Computed values

| Formula | Symmetry | Case | Functional | Remark | Result |
|---|---|---|---|---|---|
| tetragonal Mn₂B | I4/mcm | under 2 GPa | r2SCAN meta-GGA | - | DOS near EF (about ±0.2 eV) 0.780 states/eV per atom |
| orthorhombic ScRhGa | Pnma | - | r2SCAN meta-GGA | - | DOS near EF (about ±0.4 eV) 0.597 states/eV per atom |
| hexagonal SrCu | P6₃/mmc | - | SevenNet-l3i5 (machine-learned potential) | - | elastic modulus C44 8.49 GPa; νH 0.322; polycrystalline longitudinal elastic wave velocity vl 3.229 km/s; isotropic aggregate VS 1.656 km/s; Debye temperature ΘD from the average sound velocity 175.1 K |
| tetragonal Na₂H₄GaO₄Cl | P4/nmm | - | DFT (PBEsol) | - | elastic modulus C33 48.11 GPa; elastic modulus C44 22.73 GPa; νH 0.288; polycrystalline longitudinal elastic wave velocity vl 4.676 km/s; isotropic aggregate VS 2.552 km/s; Debye temperature ΘD from the average sound velocity 369.6 K |
| V2O5 | P-1 | - | rev-vdW-DF2 | - | me* 2.88 m0 |
| monoclinic WSn₃S₄Se₄ | Pm | - | r2SCAN+rVV10 | - | theoretical density 5.608 g/cm³; average distance from each atom to its closest neighbor 2.544 Å; unit-cell parameter a 6.588 Å; unit-cell edge length b 3.650 Å; cell length c 12.12 Å; β angle of the conventional unit cell 90.62 deg |
| monoclinic CsRbNa₂SeS | Pm | - | HSEsol | doubtful: the k-mesh, or the interpolation on it, may be too coarse | calculated band gap 3.0 eV |
| Au3Ga | R3 | - | SCAN+rVV10 | - | DOS near EF (about ±0.4 eV) 0.226 states/eV per atom |
| UNi5 | F-43m | - | MACE-MPA-0 (machine-learned potential) | without LO-TO splitting | highest-frequency Γ mode without LO–TO splitting 334 cm^-1 |
| FePtNiCu | I-4m2 | - | MACE-MPA-0 (machine-learned potential) | - | ΔEf -0.2 eV per atom |
| cubic Hf₄BC₃ | Pm3̄m | - | DFT-LDA | - | ΔEf -0.9 eV per atom |
| orthorhombic Sr₃Al₂Ge₂ | Immm | ε_biax = -2.25% in the (100) plane | DFT-LDA | - | calculated band gap 0.0 eV |